First-principles data

## interstitial H near the interface of HfO2 on In-terminated InAs(001), 1.3 Å into the InAs from interface 1, the upper cation-terminated (001) face of InAs against HfO2, bonded to 1 O at charge +1, bonded to 1 O at charge -1
HISS results
remark: one site in one model; shallow levels aren't counted; its depth differs with its charge
stable charge from the valence band maximum to the conduction band minimum of InAs: 1 e